According to DFT-HSE06, Ca incorporated on the Si sublattice in 4H-SiC (space group P6_3mc, no. 186) (4H polytype, charge 0, spin 1, on the quasi-cubic site of Si, about Cs symmetry, nucleus: C with 3 Si at 1.84 to 1.86 Å and 1 Ca at 2.24 Å, with the most spin, mean of 2 alike) has a smallest-magnitude principal value of the ¹³C hyperfine tensor of 2.26 MHz, an intermediate-magnitude principal value of the ¹³C hyperfine tensor of 2.39 MHz, a largest-magnitude principal value of the ¹³C hyperfine tensor of 87.9 MHz and a core spin-polarisation contribution to the ¹³C Fermi contact term of -32.9 MHz.